Computed values

formula; symmetry; case; theory; remark; result
orthorhombic GaLuH; Cmcm; -; r2SCAN+rVV10; -; magnetization M 0.00 μB per atom
HgMnO3; R-3c; -; r2SCAN+U; -; volume 10.7 A^3/atom
HfMnP2; P-3m1; -; r²SCAN; the magnetic order is undecided; magnetization M 0.99 μB per atom
HfNiBe; P-6m2; -; LDA; -; formation energy from the elements -0.33 eV per atom
monoclinic ThTi2O6 (thorium titanate); C2/m; -; r2SCAN+rVV10; -; "lowest optical phonon frequency 115 cm-1; frequency of the highest optical mode at the Γ point (LO–TO splitting included) 822 cm-1; total width of the hyperbolic bands 442 cm-1"
pyrochlore lutetium digermanate; Fd-3m; -; r²SCAN; -; formation energy from the elements -2.84 eV per atom
tetragonal LiNaTe; P4/nmm; carriers: electrons; PBEsol, with the gap widened to HSE06's; -; "optical dielectric constant ε∞ with the gap opened to match HSE06 4.7; static relative permittivity εr with the bandgap opened to match HSE06 9.9"
tetragonal ThAsPo3; P4/nmm; -; r2SCAN+rVV10; -; formation energy from the elements -0.66 eV per atom
orthorhombic CdPd2Ca2; Immm; -; linear response in PBEsol; -; total EPC strength 0.18
orthorhombic Sc3AsSe2I2; Immm; -; a calculation of effective masses (r2SCAN on HSE06+D3's structure, without spin-orbit coupling); -; "mh* along the lightest direction 0.18 m₀; largest principal effective mass of holes 1.25 m₀; separation ΔE between the top valence band and the next lower band at the hole band edge 0.07 eV; smallest splitting between the lowest and next conduction bands near the conduction band minimum 0.15 eV; smallest separation ΔE_min to the next band for near-edge hole states 0.02 eV; larger of the average electron and hole effective masses in r2SCAN 0.60 m₀"
trigonal Ti2CN4; P-3m1; -; r2SCAN+rVV10; -; magnetization M 0.00 μB per atom
RhPtAlSi; P21; -; r²SCAN; -; volume 13.7 A^3/atom
trigonal CdMg2As2; P-3m1; -; a calculation of effective masses (r2SCAN on HSE06's structure, without spin-orbit coupling); -; "mh* along the lightest direction 0.17 m₀; largest principal effective mass of holes 1.80 m₀; separation ΔE between the top valence band and the next lower band at the hole band edge 0.51 eV; smallest splitting between the lowest and next conduction bands near the conduction band minimum 1.60 eV; smallest separation ΔE_min to the next band for near-edge hole states 0.27 eV; larger of the average electron and hole effective masses in r2SCAN 0.42 m₀"
monoclinic HgTiO3 (mercury titanate); C2/m; -; r2SCAN+D4; -; formation energy from the elements -2.18 eV per atom
KCuZrSe3; Cmmm; -; HSE06; -; volume 25.0 A^3/atom
rhombohedral caesium lead fluoride; -; -; at 0 K, r2SCAN; -; "largest linear electro-optic coefficient at constant strain 9.37 pm/V; clamped (n³r)_max 43.5 pm/V; maximum clamped n³r/ε (ε along the applied field) 3.17 pm/V"